Nb5Ni in Cmmm (-2% biaxial strain in the (001) plane) was studied in r²SCAN, where its mean density of states in a window of roughly ±0.2 eV centred on EF equals 0.941 states/eV per atom, its strain energy per atom equals 11.39 meV per atom and its ⟨σ∥⟩ (tension positive) equals -5.362 GPa.

Within optB88-vdW, InCrO₂ in R-3m (+0.5% equibiaxial strain in (11-20)) is found to have a mean density of states in a window of roughly ±0.2 eV centred on EF of 0.241 states/eV per atom, a mean Fermi velocity ⟨vF⟩ of 2.147 10⁵ m/s, an electron spin polarization in an energy window around EF of 63.47 % and a maximum site-projected spin moment of 2.815 Bohr magnetons.

Within optB86b-vdW, ordered CdPbAs₀.₅PSb₀.₅ in C2 is found to have a mean density of states in a window of roughly ±0.2 eV centred on EF of 0.068 states/eV per atom.

HgHf₂Ti in P4/mmm was studied in WC (remark: doubtful), where its mean density of states in a window of roughly ±0.2 eV centred on EF equals 0.964 states/eV per atom.

Within optPBE-vdW, YIrCoSi2 in I-4m2 is found to have a mean density of states in a window of roughly ±0.2 eV centred on EF of 0.451 states/eV per atom.

Ta7Pt in I4/mmm (-1.5% uniaxial strain along [100]) was studied in HSE, where its mean density of states in a window of roughly ±0.2 eV centred on EF equals 0.586 states/eV per atom, its strain energy per atom equals 2.460 meV per atom and its uniaxial stress σ (positive in tension) equals -3.102 GPa.

Within MS-B86bl, CrO in P4₂/mmc (remark: not the ground state) is found to have a mean density of states in a window of roughly ±0.2 eV centred on EF of 0.282 states/eV per atom, a mean Fermi velocity ⟨vF⟩ of 4.694 10⁵ m/s, an electron spin polarization in an energy window around EF of -36.30 % and a maximum site-projected spin moment of 3.207 Bohr magnetons.

Hf₂MoAu in P4/mmm was studied in r²SCAN, where its mean density of states in a window of roughly ±0.2 eV centred on EF equals 0.725 states/eV per atom and its mean Fermi velocity ⟨vF⟩ equals 4.268 10⁵ m/s.

Within r²SCAN+D3(BJ), W₂AlC in P6₃/mmc (-0.75% equibiaxial strain in (10-10)) is found to have a mean density of states in a window of roughly ±0.2 eV centred on EF of 0.639 states/eV per atom, a strain energy per atom of 1.850 meV per atom and a ⟨σ∥⟩ (tension positive) of -2.915 GPa.

Within vdW-DF2, ZrVW in P4/nmm (in the unit cell of TiVW) is found to have a mean density of states in a window of roughly ±0.2 eV centred on EF of 1.220 states/eV per atom.

ZrMoS₄ in Pm (-1.5% equibiaxial strain in (001)) was studied in HSE06+D3(BJ), where its mean density of states in a window of roughly ±0.2 eV centred on EF equals 0.205 states/eV per atom, its strain energy per atom equals 6.557 meV per atom and its ⟨σ∥⟩ (tension positive) equals -3.775 GPa.

CoSn2 in Fm-3m (-0.5% biaxial strain in the (001) plane) was studied in r²SCAN, where its mean density of states in a window of roughly ±0.2 eV centred on EF equals 0.552 states/eV per atom, its mean Fermi velocity ⟨vF⟩ equals 5.943 10⁵ m/s, its strain energy per atom equals 0.585 meV per atom and its ⟨σ∥⟩ (tension positive) equals -0.978 GPa.

HfTe₂ in I4/mmm was studied in rVV10, where its mean density of states in a window of roughly ±0.2 eV centred on EF equals 1.179 states/eV per atom.

Within rSCAN, CaCu₄Tl in F-43m is found to have a mean density of states in a window of roughly ±0.2 eV centred on EF of 0.452 states/eV per atom.

PdPtIn₂ in Fm-3m was studied in r²SCAN, where its mean density of states in a window of roughly ±0.2 eV centred on EF equals 0.314 states/eV per atom and its mean Fermi velocity ⟨vF⟩ equals 11.16 10⁵ m/s.

Within HSE, quaternary Heusler MnCoNiSn is found to have a mean density of states in a window of roughly ±0.2 eV centred on EF of 0.161 states/eV per atom, an electron spin polarization in an energy window around EF of 49.11 % and a maximum site-projected spin moment of 4.121 Bohr magnetons.

Ti2Ta2C3 in C2/m (on the lattice of Cr2Ta2C3) was studied in GGA-PBEsol, where its mean density of states in a window of roughly ±0.2 eV centred on EF equals 0.194 states/eV per atom.

SrTiPt₂Al in I-4m2 was studied in rVV10, where its mean density of states in a window of roughly ±0.2 eV centred on EF equals 1.082 states/eV per atom.

ordered Sr₀.₅Ca₀.₅CuSi in P4mm (in the unit cell of SrCaIr₂Si₂) was studied in HSE12s+SOC, where its mean density of states in a window of roughly ±0.2 eV centred on EF equals 0.367 states/eV per atom.

Within AM05, ordered Cd₀.₅Hg₀.₅MnTe₂ in P3m1 (in the unit cell of CdHgZn₂Te₄) is found to have a mean density of states in a window of roughly ±0.2 eV centred on EF of 0.207 states/eV per atom, an electron spin polarization in an energy window around EF of -79.57 % and a maximum site-projected spin moment of 4.295 Bohr magnetons.

Within r²SCAN, MnFe2Co3 in P4/mmm is found to have a mean density of states in a window of roughly ±0.2 eV centred on EF of 0.185 states/eV per atom, an electron spin polarization in an energy window around EF of 56.80 % and a maximum site-projected spin moment of 3.385 Bohr magnetons.

Within AM05, Ti4C2SnP in P-6m2 is found to have a mean density of states in a window of roughly ±0.2 eV centred on EF of 0.338 states/eV per atom.

Within GGA-PBEsol, Ta₄Ni₃ in P6/mmm is found to have a mean density of states in a window of roughly ±0.2 eV centred on EF of 0.892 states/eV per atom, a GH of 125.6 GPa, an aggregate Young's modulus Y (VRH) of 318.6 GPa, an elastic modulus C11 of 425.6 GPa, an elastic modulus C12 of 135.5 GPa and an elastic modulus C13 of 121.8 GPa.

Within r²SCAN, AlB2-type NbB2 in P6/mmm is found to have a mean density of states in a window of roughly ±0.2 eV centred on EF of 0.339 states/eV per atom and a mean Fermi velocity ⟨vF⟩ of 8.417 10⁵ m/s.

Within GGA-PBEsol, Si₄GeC₃ in P-43m (-1.6% equibiaxial strain in (001)) is found to have a mean density of states in a window of roughly ±0.2 eV centred on EF of 0.137 states/eV per atom, a strain energy per atom of 6.095 meV per atom and a ⟨σ∥⟩ (tension positive) of -4.976 GPa.

Within WC, ordered Cs₀.₅K₀.₅InPb in P4mm (remark: doubtful) is found to have a mean density of states in a window of roughly ±0.2 eV centred on EF of 0.169 states/eV per atom.

FePt₂Ni in P4/mmm (+1% equibiaxial strain in (001)) was studied in GGA-PBEsol, where its mean density of states in a window of roughly ±0.2 eV centred on EF equals 0.879 states/eV per atom, its mean Fermi velocity ⟨vF⟩ equals 3.251 10⁵ m/s, its electron spin polarization in an energy window around EF equals -55.66 %, its maximum site-projected spin moment equals 3.181 Bohr magnetons, its strain energy per atom equals 2.632 meV per atom and its ⟨σ∥⟩ (tension positive) equals 3.075 GPa.

Si₃C in C2/m (+0.75% equibiaxial strain in (001)) was studied in r²SCAN-L, where its mean density of states in a window of roughly ±0.2 eV centred on EF equals 0.246 states/eV per atom.

Within r²SCAN, LaLu₂Zn in P4mm (in the unit cell of LaSc₂Zn) is found to have a mean density of states in a window of roughly ±0.2 eV centred on EF of 0.965 states/eV per atom, a mean Fermi velocity ⟨vF⟩ of 3.050 10⁵ m/s, an isotropically averaged Drude plasma energy of 3.412 eV, a ħω_p,ab of 3.781 eV, an ωp ∥ c of 2.518 eV and a directionally averaged resistivity–mean free path product of 16.74 10⁻¹⁶ Ω m².

HfOsCoGa in F-43m (in the unit cell of HfFeCoGa) was studied in r²SCAN, where its mean density of states in a window of roughly ±0.2 eV centred on EF equals 0.162 states/eV per atom, its mean Fermi velocity ⟨vF⟩ equals 2.323 10⁵ m/s and its maximum site-projected spin moment equals 0.000 Bohr magnetons.

Within AM05, HfPdCuSi₂ in I-4m2 is found to have a mean density of states in a window of roughly ±0.2 eV centred on EF of 0.266 states/eV per atom.

Mo3Cu in Immm (on the lattice of Mo3Ag) was studied in HSE, where its mean density of states in a window of roughly ±0.2 eV centred on EF equals 0.639 states/eV per atom and its mean Fermi velocity ⟨vF⟩ equals 4.913 10⁵ m/s.